Task: estimate the r²SCAN result for K2Li2RhO4 (C2/m).
Answer: ΔE_f -1.5 eV atom⁻¹

Task: estimate the BEEF-vdW result for Ti3Se2S3Te (P1).
Answer: ΔE_f -1.2 eV atom⁻¹

Task: estimate the PBEsol result for YLu3Si4 (Cm).
Answer: ΔE_f -0.9 eV atom⁻¹

Q: What does r²SCAN give for In4GaAlSb6 (C2)?
A: The ΔE_f is 0.0 eV atom⁻¹.

Task: estimate the r²SCAN result for Ag2SiS3 (P21/c).
Answer: ΔE_f -0.5 eV atom⁻¹

Task: estimate the HSE06 result for KYTe4 (P4/nbm).
Answer: ΔE_f -1.1 eV atom⁻¹

Task: estimate the PET-MAD-S 1.6 (machine-learned potential) result for ordered Ge0.8Si0.2 (C2/m).
Answer: ΔE_f 0.0 eV atom⁻¹

Q: What does MACE-MPA-0 (machine-learned potential) give for Ni7Cu5 (Pmm2)?
A: The ΔE_f is 0.0 eV atom⁻¹.

Q: What does PET-OMAD-S (machine-learned potential) give for MgWSe4 (P2/c)?
A: The ΔE_f is -0.4 eV atom⁻¹.

Task: estimate the r²SCAN result for Fe5PtPd3Ni (P4mm).
Answer: ΔE_f -0.1 eV atom⁻¹

Task: estimate the PBEsol result for YZr2Zn9 (R-3m).
Answer: ΔE_f -0.3 eV atom⁻¹

Task: estimate the vdW-DF3-opt1 result for W2Mo4RuIr (Pmmm).
Answer: ΔE_f 0.0 eV atom⁻¹

Task: estimate the AM05 result for Hg4Mg8TeS7Se4 (P3m1) (remark: doubtful: it includes the strain energy of another functional's geometry).
Answer: ΔE_f -0.9 eV atom⁻¹

Q: What does PET-OMAD-S (machine-learned potential) give for Ta3Mo2Rh (Cmmm)?
A: The ΔE_f is -0.3 eV atom⁻¹.

Q: What does PET-OMat-S (machine-learned potential) give for Y2Fe2CSi2 (C2/m)?
A: The ΔE_f is -0.7 eV atom⁻¹.

Q: What does rVV10 give for Bi3SbSe4Cl4 (Cm)?
A: The ΔE_f is -0.7 eV atom⁻¹.

Task: estimate the HSE06 result for ZrNbCAs (P-3m1) (remark: doubtful: it includes the strain energy of another functional's geometry).
Answer: ΔE_f -1.0 eV atom⁻¹

Task: estimate the PBEsol result for CsRbTlSb (Imm2).
Answer: ΔE_f -0.3 eV atom⁻¹

Q: What does r²SCAN give for SnAsTe3 (P2_1/m)?
A: The ΔE_f is -0.1 eV atom⁻¹.

Task: estimate the AM05 result for K2NiCl4 (I4/mmm) (remark: doubtful: it includes the strain energy of another functional's geometry).
Answer: ΔE_f -1.4 eV atom⁻¹

Q: What does BLYP give for NiVO4 (C2/c) (remark: doubtful: it includes the strain energy of another functional's geometry)?
A: The ΔE_f is -1.8 eV atom⁻¹.

Task: estimate the TM result for ScFe4Ga4Al4 (I4/mmm) (remark: doubtful: it includes the strain energy of another functional's geometry).
Answer: ΔE_f -0.4 eV atom⁻¹

Q: What does r2SCAN+D3(BJ)-ATM give for ordered In0.875Ga0.125Se (Cm)?
A: The ΔE_f is -0.7 eV atom⁻¹.

Task: estimate the rVV10 result for ZrPtSSe3 (Cm).
Answer: ΔE_f -0.8 eV atom⁻¹

Task: estimate the r²SCAN result for Ti4MnSe8 (F-43m).
Answer: ΔE_f -1.3 eV atom⁻¹

Task: estimate the vdW-DF2 result for In4P2AsSb (P3m1) (remark: doubtful: it includes the strain energy of another functional's geometry).
Answer: ΔE_f -0.1 eV atom⁻¹

Q: What does r²SCAN give for Mg2La3In4 (C2/m)?
A: The ΔE_f is -0.6 eV atom⁻¹.

Task: estimate the PBEsol result for ScHfAg (Pnma).
Answer: ΔE_f -0.1 eV atom⁻¹

Q: What does PBEsol give for CoAu3Cu2Sn6 (C2/m)?
A: The ΔE_f is -0.1 eV atom⁻¹.

Task: estimate the AM05 result for InSnO3 (P-31m) (remark: doubtful: it includes the strain energy of another functional's geometry).
Answer: ΔE_f -1.4 eV atom⁻¹

Task: estimate the PBEsol result for Fe2Co3Ni2 (C2/m).
Answer: ΔE_f 0.0 eV atom⁻¹

Q: What does LDA give for Au2CuSn (R3m)?
A: The ΔE_f is 0.0 eV atom⁻¹.